Relaxed structures from a DFT study of N on O's site near the interface of SiO2 on the polar faces of Al0.25Ga0.75N

They can include metastable forms and reference structures, such as a clean host or a free molecule. Learned potentials proposed many of the starting structures, and made any amorphous part.

A periodic cell (Al20Ga59H6N76O72Si33, net moment 1 μB), relaxed in r2SCAN:
266
Lattice="11.4786 0 0 -0.4415 11.4701 0 0.8757 -0.6175 24.9292" pbc="T T T"
N 2.291 8.835 0.446
N 8.486 7.172 0.496
N 4.622 11.055 0.589
N 9.398 4.151 0.686
N 6.235 4.888 0.75
N 3.288 5.711 0.726
N 0.153 6.441 0.706
N 5.414 7.926 0.691
N 1.029 3.389 0.85
N 10.751 9.559 0.845
N 7.782 10.318 0.842
N 1.874 0.407 0.866
N 10.37 1.126 0.929
N 7.221 1.898 0.869
N 4.128 2.692 0.955
Ga 10.287 7.708 1.235
Ga 4.088 9.294 1.22
Ga 3.741 0.842 1.308
Ga 11.149 4.694 1.341
Ga 8.025 5.4 1.258
Ga 1.914 7.027 1.269
Ga 7.213 8.511 1.312
Al 1.047 10.06 1.287
Ga 6.791 0.079 1.351
Ga 9.01 2.386 1.407
Ga 2.78 3.969 1.432
Al 5.014 6.167 1.381
Al 9.482 10.85 1.439
Al 0.59 1.651 1.458
Ga 5.906 3.164 1.503
N 8.033 5.449 3.245
N 10.272 7.722 3.214
N 4.104 9.226 3.223
N 1.099 9.983 3.202
N 6.774 0.088 3.302
N 3.725 0.854 3.284
N 0.625 1.644 3.322
N 11.168 4.69 3.286
N 5.004 6.218 3.281
N 1.97 7.014 3.257
N 7.157 8.485 3.26
N 9.443 10.795 3.311
N 8.973 2.405 3.351
N 5.908 3.205 3.414
N 2.805 3.997 3.364
Ga 1.948 0.329 3.878
Ga 10.323 1.124 3.932
Ga 4.12 2.653 3.946
Ga 1.028 3.436 3.949
Ga 9.39 4.21 3.927
Al 6.318 4.976 3.923
Al 3.26 5.749 3.91
Ga 0.161 6.482 3.876
Ga 8.513 7.223 3.895
Al 5.422 7.989 3.868
Al 2.38 8.761 3.884
Ga 10.78 9.502 3.865
Ga 7.66 10.274 3.919
Ga 4.572 11.022 3.918
Ga 7.209 1.873 3.969
N 1.939 0.344 5.824
N 6.326 4.978 5.819
N 3.232 5.761 5.812
N 8.524 7.25 5.849
N 5.415 8.031 5.78
N 2.405 8.743 5.811
N 10.776 9.516 5.813
N 10.32 1.116 5.867
N 7.192 1.843 5.905
N 4.115 2.654 5.886
N 0.994 3.449 5.88
N 9.442 4.219 5.874
N 0.186 6.455 5.851
N 7.624 10.313 5.876
N 4.6 11.012 5.885
Al 1.927 6.987 6.422
Al 6.767 0.092 6.485
Ga 3.7 0.845 6.479
Ga 0.618 1.627 6.474
Ga 8.982 2.402 6.459
Ga 5.898 3.191 6.49
Ga 2.781 3.963 6.457
Al 11.183 4.702 6.456
Ga 8.08 5.468 6.52
Ga 5.011 6.252 6.504
Ga 10.305 7.747 6.461
Ga 7.177 8.51 6.498
Al 4.142 9.26 6.452
Ga 1.057 10.036 6.457
Ga 9.433 10.785 6.45
N 11.186 4.675 8.341
N 1.931 6.967 8.324
N 6.765 0.114 8.381
N 3.676 0.893 8.434
N 0.653 1.584 8.418
N 8.98 2.391 8.379
N 5.868 3.234 8.445
N 2.813 3.925 8.393
N 10.281 7.777 8.409
N 4.182 9.238 8.366
N 1.071 10.101 8.423
N 9.443 10.774 8.387
N 8.037 5.45 8.473
N 5.063 6.253 8.5
N 7.138 8.487 8.463
Al 4.12 2.682 8.944
Ga 0.121 6.47 8.946
Ga 2.384 8.765 8.917
Al 1.962 0.377 9.049
Ga 10.313 1.109 8.977
Ga 7.211 1.916 9.026
Ga 1.035 3.398 9.039
Ga 9.419 4.172 9.022
Ga 3.276 5.691 9.033
Ga 7.663 10.288 9.004
Ga 4.565 11.051 9.027
Al 6.322 4.957 9.138
Ga 8.519 7.247 9.107
Ga 10.782 9.543 9.077
Al 5.426 8.015 9.151
N 4.09 2.735 10.781
N 10.306 1.127 10.882
N 9.437 4.111 10.934
N 0.157 6.496 10.871
N 2.367 8.693 10.854
N 7.7 10.298 10.922
N 1.997 0.399 10.999
N 7.258 1.925 10.978
N 0.998 3.317 10.985
N 3.206 5.729 11.019
N 8.541 7.251 11.049
N 4.541 11.034 11.014
N 6.316 4.94 11.103
N 5.349 8.088 11.142
N 10.834 9.585 11.078
Al 1.879 6.961 11.19
Ga 6.8 0.121 11.522
Ga 3.81 1.009 11.515
Ga 11.202 4.679 11.524
Ga 9.44 10.839 11.54
Al 0.556 1.549 11.563
Al 9.025 2.376 11.561
Ga 5.822 3.088 11.583
Ga 1.186 10.06 11.568
Ga 2.753 3.899 11.657
Ga 8.164 5.415 11.664
Ga 10.335 7.747 11.747
Ga 7.223 8.548 11.688
Al 3.953 9.347 11.652
Ga 4.975 6.228 11.801
O 5.062 1.975 13.036
O 2.71 9.776 13.089
O 11.724 0.969 13.184
H 2.806 3.794 13.176
O 6.958 -0.049 13.294
O 9.314 2.139 13.253
O 11.391 5.138 13.266
H 10.539 7.862 13.261
O 8.694 5.264 13.381
O 7.531 8.924 13.458
O 4.965 6.08 13.63
O 9.102 11.041 13.733
Si 10.305 1.089 13.96
Si 7.515 10.42 14.04
Si 10.084 5.237 14.191
Si 5.198 2.274 14.648
O 3.231 7.722 14.644
Si 3.018 9.316 14.666
O 6.377 3.417 14.763
O 4.434 10.034 14.899
Si 4.117 6.389 14.967
O 3.728 2.726 15.154
O 10.144 4 15.225
O 2.991 5.242 15.246
O 10.102 6.55 15.18
O 10.626 1.458 15.499
O 5.605 1.018 15.57
O 6.947 10.497 15.566
O 1.146 3.245 15.677
Si 2.68 3.76 15.823
O 1.885 9.677 15.757
O 7.748 5.596 15.888
Si 5.394 10.918 15.855
Si 11.062 2.956 16.014
Si 7.111 4.083 16.059
O 5.036 6.617 16.325
Si 8.945 6.673 16.284
O 8.642 8.274 16.507
O 10.929 9.662 16.634
O 8.117 3.015 16.74
O 5.903 4.292 17.127
Si 0.997 9.466 17.12
Si 9.481 9.394 17.344
O 4.909 10.55 17.345
O 2.945 3.794 17.395
O 10.611 3.064 17.579
O 8.64 10.755 17.628
Si 5.572 5.79 17.65
O 9.458 6.19 17.746
N 1.189 7.951 17.921
Si 9.053 2.972 18.076
O 1.484 10.611 18.188
O 6.905 6.295 18.481
O 4.365 5.661 18.707
Si 3.146 4.589 18.764
O 9.871 8.892 18.838
O 8.862 1.595 18.879
Si 8.413 5.791 18.923
Si 4.957 10.972 18.906
Si 8.494 0.035 18.965
O 4.512 0.845 19.13
O 8.562 4.176 19.062
O 1.824 5.452 19.104
O 6.924 -0.116 19.179
Si 1.382 6.991 19.339
Si 1.718 -0.364 19.736
O 3.494 3.406 19.789
O 4.478 9.676 19.78
O 2.124 1.184 19.973
O 2.614 7.773 20.044
Si 3.623 1.83 20.08
O 11.225 10.845 20.143
Si 9.982 9.824 20.172
O 8.882 6.504 20.291
O 11.563 6.817 20.313
O 8.699 10.787 20.27
Si 3.288 9.086 20.716
O 2.176 10.256 20.774
Si 10.172 7.106 21.07
O 10.071 8.707 21.317
O 4.355 1.875 21.513
O 5.793 -0.276 22.085
O 3.648 8.654 22.246
Si 5.261 1.14 22.602
O 10.088 6.443 22.575
O 5.342 4.16 23.246
O 1.552 7.308 23.239
O 6.15 8.624 23.159
O 11.478 4.27 23.284
O 2.749 4.694 23.346
O 6.459 1.918 23.377
O 10.202 1.907 23.381
O 8.776 4.089 23.381
O 7.394 6.243 23.406
O 1.554 0.877 23.496
O 4.679 6.593 23.539
Ga 6.023 10.36 23.53
O 8.207 -0.569 23.566
O 8.734 8.325 23.565
Si 2.695 8.377 23.551
O 10.343 10.343 23.613
O 4.14 0.638 23.743
Ga 7.018 3.703 23.732
Ga 1.187 5.568 23.679
Si 8.948 6.738 23.688
O 2.001 9.861 23.661
Si 10.207 3.453 23.796
Si 6.145 7.226 23.843
Ga 11.287 0.586 23.878
Si 4.2 5.062 23.853
Si 2.72 -0.061 24.035
Si 8.87 9.852 23.997
H 8.058 1.253 24.772
H 1.935 2.762 24.753
H 11.572 9.036 24.753
H 5.093 2.12 24.871

A periodic cell (Al20Ga59H6N76O72Si33, charge +1), relaxed in r2SCAN:
266
Lattice="11.4786 0 0 -0.4415 11.4701 0 0.8757 -0.6175 24.9292" pbc="T T T"
N 2.291 8.824 0.442
N 8.48 7.17 0.497
N 4.619 11.052 0.596
N 9.397 4.146 0.686
N 3.285 5.702 0.729
N 0.151 6.435 0.708
N 5.408 7.92 0.693
N 6.234 4.882 0.752
N 10.752 9.554 0.841
N 7.778 10.313 0.841
N 1.871 0.395 0.86
N 10.367 1.12 0.929
N 7.22 1.892 0.871
N 1.027 3.38 0.85
N 4.128 2.686 0.961
Ga 10.284 7.703 1.233
Ga 4.086 9.289 1.223
Ga 3.737 0.838 1.313
Ga 11.148 4.686 1.342
Ga 8.024 5.395 1.258
Ga 1.912 7.019 1.272
Ga 7.208 8.506 1.314
Al 1.048 10.05 1.289
Ga 6.79 0.075 1.358
Ga 9.009 2.382 1.407
Ga 2.778 3.961 1.436
Al 5.011 6.16 1.383
Al 9.48 10.843 1.437
Al 0.588 1.642 1.457
Ga 5.906 3.158 1.505
N 8.032 5.444 3.247
N 10.271 7.717 3.214
N 4.102 9.221 3.225
N 1.099 9.977 3.204
N 6.773 0.083 3.307
N 3.722 0.849 3.287
N 0.624 1.638 3.322
N 11.167 4.685 3.289
N 5.003 6.213 3.284
N 1.969 7.009 3.259
N 7.155 8.48 3.262
N 9.442 10.789 3.311
N 8.973 2.4 3.353
N 5.907 3.2 3.418
N 2.804 3.992 3.368
Ga 1.947 0.323 3.879
Ga 10.323 1.118 3.931
Ga 4.119 2.648 3.947
Ga 1.027 3.43 3.949
Ga 9.39 4.205 3.926
Al 6.317 4.971 3.924
Al 3.259 5.744 3.911
Ga 0.161 6.478 3.874
Ga 8.512 7.218 3.894
Al 5.42 7.983 3.869
Al 2.379 8.756 3.885
Ga 10.78 9.496 3.864
Ga 7.66 10.269 3.919
Ga 4.57 11.017 3.919
Ga 7.209 1.869 3.97
N 1.937 0.341 5.826
N 6.325 4.974 5.822
N 3.231 5.758 5.815
N 5.414 8.027 5.783
N 2.403 8.74 5.814
N 10.775 9.514 5.815
N 10.318 1.113 5.868
N 7.192 1.839 5.908
N 4.114 2.65 5.889
N 0.993 3.445 5.883
N 9.441 4.215 5.877
N 0.185 6.453 5.853
N 8.524 7.246 5.851
N 7.624 10.309 5.878
N 4.598 11.009 5.887
Al 1.927 6.985 6.422
Ga 9.431 10.781 6.45
Al 6.765 0.088 6.484
Ga 3.7 0.842 6.478
Ga 0.616 1.624 6.473
Ga 8.98 2.399 6.458
Ga 5.897 3.187 6.489
Ga 2.781 3.96 6.454
Al 11.183 4.7 6.454
Ga 8.079 5.464 6.517
Ga 5.01 6.248 6.503
Ga 10.304 7.744 6.458
Ga 7.175 8.507 6.496
Al 4.141 9.257 6.452
Ga 1.056 10.033 6.456
N 11.185 4.675 8.343
N 1.93 6.966 8.328
N 6.766 0.111 8.383
N 3.675 0.891 8.435
N 0.652 1.583 8.419
N 8.98 2.39 8.382
N 5.868 3.231 8.447
N 2.813 3.924 8.393
N 10.28 7.778 8.411
N 4.182 9.236 8.369
N 1.069 10.1 8.425
N 9.443 10.773 8.39
N 8.038 5.449 8.475
N 5.063 6.25 8.502
N 7.138 8.485 8.466
Al 4.119 2.679 8.942
Ga 0.123 6.469 8.942
Ga 2.384 8.765 8.917
Al 1.961 0.375 9.047
Ga 10.315 1.107 8.978
Ga 7.21 1.913 9.025
Ga 1.036 3.396 9.034
Ga 9.42 4.171 9.021
Ga 3.277 5.689 9.031
Ga 7.664 10.287 9.005
Ga 4.564 11.049 9.025
Al 6.32 4.954 9.136
Ga 8.519 7.245 9.103
Ga 10.784 9.543 9.077
Al 5.425 8.013 9.151
N 4.086 2.737 10.782
N 10.304 1.128 10.884
N 9.439 4.111 10.938
N 0.153 6.502 10.872
N 2.366 8.696 10.855
N 7.7 10.298 10.924
N 1.995 0.401 10.999
N 7.258 1.924 10.978
N 0.994 3.32 10.983
N 3.204 5.729 11.021
N 8.539 7.253 11.049
N 4.54 11.035 11.014
N 6.317 4.94 11.104
N 5.349 8.089 11.144
N 10.833 9.59 11.084
Al 1.879 6.965 11.187
Ga 6.795 0.121 11.524
Ga 3.807 1.009 11.511
Ga 11.205 4.684 11.522
Al 0.556 1.55 11.564
Al 9.02 2.374 11.566
Ga 5.82 3.088 11.585
Ga 1.189 10.065 11.571
Ga 9.436 10.841 11.55
Ga 2.753 3.902 11.653
Ga 8.155 5.42 11.663
Ga 10.332 7.751 11.739
Ga 7.217 8.551 11.692
Al 3.952 9.35 11.652
Ga 4.972 6.23 11.801
O 5.071 1.981 13.035
O 2.709 9.782 13.09
O 11.726 0.972 13.184
H 2.782 3.794 13.176
O 6.96 -0.053 13.293
O 9.316 2.145 13.258
O 11.397 5.142 13.264
H 10.52 7.869 13.26
O 8.706 5.261 13.376
O 7.541 8.924 13.459
O 4.968 6.083 13.628
O 9.106 11.046 13.731
Si 10.308 1.095 13.963
Si 7.521 10.421 14.041
Si 10.097 5.238 14.195
Si 5.206 2.282 14.645
O 3.233 7.728 14.644
Si 3.028 9.322 14.662
O 6.385 3.424 14.762
O 4.443 10.04 14.891
Si 4.121 6.394 14.965
O 3.736 2.735 15.149
O 10.152 4.007 15.23
O 2.993 5.25 15.246
O 10.107 6.559 15.172
O 10.631 1.463 15.502
O 5.613 1.026 15.566
O 6.955 10.501 15.567
O 1.152 3.249 15.675
Si 2.686 3.765 15.819
O 1.898 9.681 15.763
Si 5.402 10.926 15.847
O 7.758 5.601 15.881
Si 11.07 2.959 16.017
Si 7.117 4.087 16.061
O 5.042 6.626 16.32
Si 8.949 6.678 16.283
O 8.654 8.281 16.504
O 10.944 9.654 16.645
O 8.125 3.023 16.744
O 5.909 4.302 17.127
Si 1.015 9.488 17.123
O 4.911 10.559 17.336
O 2.949 3.799 17.392
Si 9.483 9.397 17.353
O 10.62 3.074 17.581
Si 5.577 5.802 17.646
O 8.652 10.763 17.63
O 9.466 6.196 17.744
N 1.21 7.996 17.97
Si 9.062 2.981 18.079
O 1.496 10.622 18.2
O 6.911 6.307 18.473
O 4.365 5.678 18.7
Si 3.158 4.596 18.756
O 9.877 8.896 18.845
O 8.88 1.603 18.882
Si 8.415 5.798 18.921
Si 4.963 10.994 18.89
Si 8.501 0.046 18.966
O 4.507 0.859 19.114
O 8.568 4.186 19.062
O 1.827 5.457 19.098
O 6.928 -0.093 19.169
Si 1.353 6.975 19.341
Si 1.713 -0.339 19.75
O 3.502 3.421 19.79
O 4.483 9.695 19.765
O 2.125 1.206 19.971
O 2.592 7.826 19.971
Si 3.63 1.845 20.075
O 11.223 10.856 20.142
Si 9.98 9.831 20.179
O 8.881 6.518 20.287
O 11.56 6.81 20.329
O 8.695 10.789 20.271
Si 3.296 9.118 20.698
O 2.18 10.277 20.776
Si 10.162 7.111 21.083
O 10.081 8.712 21.323
O 4.366 1.876 21.503
O 5.763 -0.292 22.103
O 3.632 8.589 22.193
Si 5.256 1.142 22.605
O 10.078 6.443 22.581
O 1.551 7.298 23.235
O 6.108 8.622 23.167
O 5.338 4.148 23.252
O 11.473 4.267 23.279
O 2.745 4.681 23.347
O 6.466 1.91 23.368
O 10.196 1.902 23.383
O 8.775 4.092 23.384
O 7.38 6.239 23.405
O 1.546 0.854 23.486
O 4.667 6.582 23.54
Si 2.705 8.354 23.545
Ga 6.019 10.361 23.549
O 8.201 -0.575 23.559
O 8.709 8.319 23.559
O 2.056 9.857 23.629
O 10.337 10.333 23.614
O 4.13 0.666 23.747
Ga 7.019 3.7 23.733
Ga 1.184 5.556 23.684
Si 8.934 6.733 23.693
Si 10.204 3.448 23.796
Si 6.132 7.22 23.847
Ga 11.279 0.579 23.879
Si 4.195 5.048 23.858
Si 2.723 -0.064 24.031
Si 8.862 9.845 23.997
H 11.57 9.029 24.748
H 8.058 1.247 24.774
H 1.936 2.757 24.754
H 5.086 2.115 24.877

A periodic cell (Al20Ga59H6N76O72Si33, charge +2, net moment 1 μB), relaxed in r2SCAN:
266
Lattice="11.4786 0 0 -0.4415 11.4701 0 0.8757 -0.6175 24.9292" pbc="T T T"
N 2.285 8.82 0.434
N 8.476 7.167 0.497
N 4.614 11.046 0.586
N 9.394 4.143 0.677
N 6.232 4.879 0.745
N 3.283 5.697 0.718
N 0.149 6.431 0.701
N 5.405 7.916 0.684
N 1.024 3.377 0.841
N 10.746 9.549 0.832
N 7.775 10.305 0.829
N 1.866 0.392 0.853
N 10.364 1.115 0.919
N 7.217 1.888 0.861
N 4.123 2.682 0.953
Ga 10.282 7.7 1.226
Ga 4.081 9.284 1.213
Ga 6.786 0.07 1.344
Ga 3.732 0.833 1.301
Ga 11.145 4.682 1.334
Ga 8.022 5.389 1.252
Ga 1.911 7.014 1.263
Ga 7.201 8.503 1.309
Al 1.042 10.047 1.28
Al 0.584 1.639 1.448
Ga 9.006 2.377 1.395
Ga 2.774 3.957 1.426
Al 5.008 6.157 1.375
Al 9.475 10.839 1.427
Ga 5.902 3.153 1.495
N 8.028 5.439 3.24
N 10.267 7.713 3.207
N 4.097 9.217 3.216
N 1.093 9.974 3.195
N 6.768 0.079 3.296
N 3.717 0.845 3.277
N 0.619 1.636 3.314
N 8.968 2.397 3.342
N 11.163 4.682 3.281
N 4.999 6.208 3.275
N 1.965 7.005 3.251
N 7.15 8.476 3.255
N 9.436 10.786 3.302
N 5.903 3.196 3.408
N 2.8 3.989 3.36
Ga 1.943 0.319 3.868
Ga 10.318 1.115 3.918
Ga 4.115 2.644 3.936
Ga 1.024 3.427 3.939
Ga 9.386 4.201 3.916
Al 6.312 4.967 3.915
Al 3.255 5.741 3.902
Ga 0.158 6.474 3.864
Ga 8.508 7.213 3.883
Al 5.414 7.979 3.859
Al 2.375 8.752 3.875
Ga 10.775 9.493 3.853
Ga 7.654 10.264 3.907
Ga 4.565 11.012 3.906
Ga 7.204 1.864 3.958
N 1.931 0.34 5.817
N 6.319 4.97 5.814
N 3.226 5.756 5.808
N 0.18 6.451 5.844
N 8.517 7.242 5.841
N 5.408 8.023 5.774
N 2.397 8.738 5.806
N 10.768 9.512 5.805
N 10.312 1.112 5.857
N 7.186 1.837 5.898
N 4.109 2.648 5.879
N 0.989 3.444 5.874
N 9.436 4.213 5.868
N 7.616 10.305 5.867
N 4.591 11.007 5.877
Ga 8.973 2.399 6.447
Ga 2.778 3.959 6.445
Al 11.177 4.699 6.443
Al 1.922 6.983 6.413
Ga 10.296 7.74 6.441
Al 4.135 9.254 6.44
Ga 1.05 10.03 6.441
Ga 9.422 10.781 6.433
Al 6.758 0.085 6.47
Ga 3.695 0.841 6.465
Ga 0.609 1.625 6.459
Ga 5.891 3.185 6.48
Ga 8.072 5.46 6.505
Ga 5.005 6.245 6.494
Ga 7.168 8.503 6.483
N 11.179 4.675 8.335
N 1.926 6.965 8.322
N 6.759 0.108 8.371
N 3.671 0.89 8.425
N 0.644 1.586 8.406
N 8.974 2.389 8.372
N 5.863 3.227 8.441
N 2.809 3.923 8.386
N 10.271 7.772 8.395
N 4.176 9.233 8.359
N 1.06 10.098 8.416
N 9.431 10.776 8.373
N 8.032 5.445 8.465
N 5.059 6.246 8.496
N 7.133 8.481 8.454
Al 4.115 2.677 8.936
Ga 0.119 6.468 8.931
Ga 2.381 8.764 8.903
Al 1.954 0.378 9.02
Ga 10.31 1.107 8.966
Ga 7.205 1.908 9.015
Ga 1.033 3.397 9.023
Ga 9.416 4.17 9.013
Ga 3.273 5.687 9.024
Ga 10.767 9.539 9.046
Ga 7.655 10.284 8.991
Ga 4.558 11.044 9.012
Al 6.316 4.95 9.13
Ga 8.514 7.24 9.092
Al 5.42 8.009 9.142
N 4.08 2.733 10.78
N 10.3 1.129 10.872
N 9.439 4.111 10.932
N 0.146 6.505 10.86
N 2.356 8.703 10.851
N 7.689 10.295 10.909
N 1.983 0.402 10.977
N 7.256 1.918 10.967
N 0.992 3.324 10.971
N 3.199 5.732 11.016
N 8.534 7.247 11.038
N 10.804 9.585 11.05
N 4.533 11.03 10.999
N 6.315 4.936 11.103
N 5.346 8.085 11.132
Al 1.872 6.967 11.178
Ga 6.783 0.12 11.514
Ga 3.798 0.998 11.48
Al 0.55 1.558 11.55
Ga 11.204 4.688 11.514
Ga 1.148 10.064 11.475
Ga 9.42 10.843 11.534
Al 9.013 2.373 11.56
Ga 5.819 3.084 11.581
Ga 2.749 3.904 11.653
Ga 8.149 5.42 11.667
Ga 10.321 7.749 11.73
Ga 7.211 8.546 11.68
Al 3.953 9.345 11.658
Ga 4.967 6.232 11.791
O 5.111 1.986 13.033
O 2.822 9.715 13.122
O 11.734 0.991 13.173
H 2.783 3.796 13.175
H 10.52 7.882 13.247
O 6.951 -0.085 13.282
O 9.313 2.149 13.252
O 11.41 5.148 13.256
O 8.722 5.266 13.377
O 7.565 8.912 13.443
O 4.961 6.118 13.622
O 9.117 11.048 13.692
Si 10.314 1.1 13.946
Si 7.54 10.411 14.018
Si 10.116 5.238 14.195
Si 5.248 2.265 14.643
Si 3.101 9.292 14.689
O 6.419 3.413 14.785
O 3.231 7.699 14.789
Si 4.155 6.37 14.991
O 4.499 9.996 14.989
O 3.767 2.695 15.144
O 10.185 4.003 15.228
O 10.131 6.555 15.182
O 3.04 5.214 15.272
O 10.641 1.452 15.49
O 5.66 1.01 15.564
O 7.021 10.502 15.557
O 1.184 3.222 15.675
Si 2.723 3.722 15.817
O 1.923 9.691 15.77
O 7.805 5.563 15.914
Si 5.475 10.924 15.881
Si 11.098 2.944 16.008
Si 7.161 4.047 16.089
O 5.11 6.581 16.325
Si 8.984 6.654 16.305
O 8.678 8.257 16.547
O 10.891 9.754 16.552
O 8.17 2.978 16.766
Si 0.943 9.632 17.035
O 5.963 4.26 17.167
Si 9.478 9.419 17.347
O 2.996 3.743 17.394
O 5.031 10.586 17.389
O 10.667 3.054 17.578
Si 5.636 5.769 17.656
O 8.588 10.722 17.681
O 9.521 6.184 17.764
N 1.036 8.017 17.963
Si 9.117 2.949 18.096
O 1.401 10.611 18.231
O 6.961 6.28 18.488
Si 3.205 4.577 18.731
O 4.404 5.664 18.695
O 10.064 8.961 18.807
Si 5.438 -0.446 18.94
O 8.963 1.574 18.915
Si 8.463 5.77 18.931
Si 8.504 0.041 19.025
O 1.866 5.484 18.991
O 4.494 0.865 19.116
O 8.626 4.161 19.074
O 6.936 -0.011 19.286
Si 1.401 6.939 19.43
Si 1.707 -0.306 19.794
O 3.498 3.442 19.816
O 4.502 9.707 19.78
O 2.125 1.234 19.969
O 2.597 7.856 19.954
Si 3.635 1.86 20.086
Si 10.034 9.838 20.202
O 11.229 10.913 20.24
O 8.917 6.512 20.289
O 8.702 10.72 20.289
O 11.589 6.771 20.352
Si 3.317 9.132 20.716
O 2.2 10.294 20.772
Si 10.181 7.087 21.112
O 10.141 8.689 21.307
O 4.37 1.881 21.509
O 5.774 -0.287 22.095
O 3.638 8.609 22.209
Si 5.256 1.138 22.609
O 10.093 6.427 22.599
O 5.343 4.145 23.239
O 1.557 7.285 23.211
O 6.126 8.614 23.151
O 11.479 4.256 23.269
O 2.748 4.674 23.332
O 6.461 1.913 23.372
O 10.192 1.897 23.374
O 8.779 4.092 23.373
O 7.385 6.233 23.4
O 1.545 0.852 23.473
O 4.67 6.576 23.527
O 8.728 8.314 23.536
Si 2.697 8.353 23.543
Ga 6.016 10.348 23.54
O 8.197 -0.58 23.552
O 2.028 9.848 23.629
O 10.332 10.332 23.595
O 4.127 0.648 23.738
Ga 7.024 3.707 23.729
Ga 1.188 5.547 23.685
Si 8.934 6.729 23.699
Si 10.206 3.443 23.787
Si 4.196 5.044 23.848
Si 6.133 7.215 23.837
Ga 11.278 0.575 23.867
Si 2.715 -0.073 24.024
Si 8.86 9.84 23.986
H 1.932 2.752 24.745
H 11.566 9.026 24.74
H 8.056 1.243 24.765
H 5.083 2.115 24.869
